Calculated properties

Sn2FeCaO6 in P42/nmc
functional: r2SCAN+U
effective density of valence states at 300 K: 7.4e+20 per cm³
distance to the next valence band of its spin: 0.00 eV
distance to the valence top of the other spin: 0.51 eV

CrSn2V3(PO4)6 in P1
functional: r2SCAN+U
effective density of valence states at 300 K: 1e+21 per cm³
distance to the next valence band of its spin: 0.00 eV
distance to the valence top of the other spin: 1.39 eV

HfPuLiS4 in Imma
functional: r²SCAN
effective density of valence states at 300 K: 7.7e+19 per cm³
distance to the next valence band of its spin: 0.00 eV
distance to the valence top of the other spin: 1.82 eV

FeBe2F6 in C2/c
functional: r2SCAN+U
effective density of valence states at 300 K: 1.7e+21 per cm³
distance to the next valence band of its spin: 0.00 eV
distance to the valence top of the other spin: 1.95 eV

Ca2AgCs3F9 in C2/m
functional: r²SCAN
effective density of valence states at 300 K: 1.3e+21 per cm³
distance to the next valence band of its spin: 1.04 eV
distance to the valence top of the other spin: 0.37 eV

W2O13P3 in P-1
functional: r2SCAN+U
effective density of valence states at 300 K: 2.9e+20 per cm³
distance to the next valence band of its spin: 0.04 eV
distance to the valence top of the other spin: 2.11 eV

LiCd2MoF8 in Cmmm
functional: r2SCAN+U
effective density of valence states at 300 K: 6.2e+20 per cm³
distance to the next valence band of its spin: 0.07 eV
distance to the valence top of the other spin: 2.31 eV

Ba3UZrS6 in R-3c
functional: r2SCAN+rVV10
effective density of valence states at 300 K: 1.9e+20 per cm³
distance to the next valence band of its spin: 0.00 eV
distance to the valence top of the other spin: 0.00 eV

NpCoSrO5 in C2/c
functional: r2SCAN+U
effective density of valence states at 300 K: 6e+19 per cm³
distance to the next valence band of its spin: 0.19 eV
distance to the valence top of the other spin: 0.19 eV

Mn3FeSn2(PO4)6 in P1
functional: r2SCAN+U
effective density of valence states at 300 K: 9.4e+19 per cm³
distance to the next valence band of its spin: 0.06 eV
distance to the valence top of the other spin: 1.56 eV

In5MnBr8 in R3m
functional: r2SCAN+U+rVV10
effective density of valence states at 300 K: 4.3e+20 per cm³
distance to the next valence band of its spin: 0.29 eV
distance to the valence top of the other spin: 0.19 eV

NpYCa2O6 in R3
functional: r²SCAN
effective density of valence states at 300 K: 1.5e+21 per cm³
distance to the next valence band of its spin: 0.47 eV
distance to the valence top of the other spin: 1.95 eV